PBEsol+D3(BJ) run on BaSe2S in P-421m, (100) surface plane, film 14.1 angstroms in thickness (remark: doubtful: it includes the strain energy of another functional's geometry) finished: surface energy per unit area = 0.63 J m-2
MS1 run on Ga3InCu in P21/m, (100) surface plane, film 11.9 angstroms in thickness (remark: doubtful: it includes the strain energy of another functional's geometry) finished: surface energy per unit area = 0.69 J m-2
MS-PBEl run on AlB2-type YSi2, (10-11) surface plane, film 10.4 angstroms in thickness (remark: doubtful: it includes the strain energy of another functional's geometry) finished: surface energy per unit area = 0.50 J m-2
vdW-DF-cx run on MnNi5 in Cmmm, (100) surface, 7.0 Å film (remark: doubtful: it includes the strain energy of another functional's geometry) finished: surface energy per unit area = 2.97 J m-2
HSE06 run on AlAg2La8 in C2/m, (110) surface plane, film 9.8 angstroms in thickness (remark: doubtful: it includes the strain energy of another functional's geometry) finished: surface energy per unit area = 0.88 J m-2
PBEsol run on Pd5Mo in P-62m, (10-10) surface plane, film 12.4 angstroms in thickness finished: surface energy per unit area = 2.04 J m-2
HSE06 run on CaScAuTe3 in P21/m, (001) surface, 9.6 Å film (remark: doubtful: it includes the strain energy of another functional's geometry) finished: surface energy per unit area = 0.17 J m-2
HSE06 run on AgNiPt2 in R-3m, (11-20) surface plane, film 5.5 angstroms in thickness (remark: doubtful: it includes the strain energy of another functional's geometry) finished: surface energy per unit area = 1.68 J m-2
r2SCAN run on Zn2Pt2Ti in C2/m, (001) surface plane, film 4.4 angstroms in thickness finished: surface energy per unit area = 1.46 J m-2
MACE-MPA-0 (machine-learned potential) run on Ni3Sr2 in P-3m1, (10-10) surface plane, film 14.0 angstroms in thickness finished: surface energy per unit area = 1.14 J m-2
PET-OMAD-S+D3(BJ) (machine-learned potential) run on ZnBeTe2 in I-42d, (110) surface plane, film 8.3 angstroms in thickness finished: surface energy per unit area = 0.68 J m-2
r2SCAN+rVV10 run on Ca3SrGe2 in Pmc21, (110) surface plane, film 12.8 angstroms in thickness finished: surface energy per unit area = 0.86 J m-2
SOGGA run on TaTi3 in Imm2, (100) surface plane, film 8.4 angstroms in thickness (remark: doubtful: it includes the strain energy of another functional's geometry) finished: surface energy per unit area = 2.34 J m-2
WC run on KBr3 in P-1, (001) surface plane, film 14.0 angstroms in thickness (remark: doubtful: it includes the strain energy of another functional's geometry) finished: surface energy per unit area = 0.14 J m-2
PBEsol run on GaBiTe2 in R-3m, (10-10) surface, 3.8 Å film finished: surface energy per unit area = 0.44 J m-2
r2SCAN+D3(BJ)-ATM+SOC run on Al3RhLa3Ge2 in P-62m, (10-10) surface plane, film 6.2 angstroms in thickness (remark: doubtful: it includes the strain energy of another functional's geometry) finished: surface energy per unit area = 1.18 J m-2